Computed values

At the r2SCAN level, Ti3MoN5 in Cm shows a net magnetization of 0.0 μB/atom. According to HSE06, SrGe2O5 in Cmce has a net magnetization of 0.0 μB/atom. At the r2SCAN+rVV10 level, Cs2Sc6GeTe8 in P-31m shows a density of 4.85 g/cm^3, an E_compound − E_competing phases of 33 meV per atom and a cohesive energy of 4.39 eV/atom. At the HSE06 level, K2TeO3 in P-3 shows a theoretical smallest direct gap of 4.98 eV and a theoretical band gap including spin-orbit coupling of 4.74 eV. At the HSE06 level, SrSb(HTeO6)(OH)F in P21/c shows a theoretical E_g of 4.3 eV. At the r2SCAN level, NbRh5Se in P4/mmm shows a mean atomic volume of 15 Å³ per atom. According to r2SCAN+rVV10, Bi2Ti5O13 in P-1 has a net magnetization of 0.0 μB/atom. According to r2SCAN, the (001) surface of YB2C in Pbam has a work function of 3.2 eV. At the r2SCAN level, Zr8CoNi3Pd4Sn8 in I-4m2 shows a theoretical E_g of 0.0 eV. According to r2SCAN+rVV10, In in Fddd has a formation energy of 0.0 eV/atom. As measured, Y3Al5O12 (Ia-3d) has a band gap of 6.5 eV. At the HSE06 level, yttrium aluminum garnet (YAG) shows a theoretical smallest direct gap of 6.26 eV. At the r2SCAN level, the (10-12) surface of LiPtSb2 in P-3m1 shows a surface energy per unit area of 0.6 J/m². At the r2SCAN level, Ag2Hg2SiSe3S2 in C2 shows a theoretical E_g of 0.6 eV. At the HSE06+D3 level, Ba3Ag(PF6)8 in Amm2 shows a formation energy of -2.9 eV/atom. At the r2SCAN level, Ni48Si16C in Fm-3m (no spin) shows a theoretical E_g of 0.0 eV. At the r2SCANh level, Lu2WO6 in P42/mnm shows a net magnetization of 0.0 μB/atom.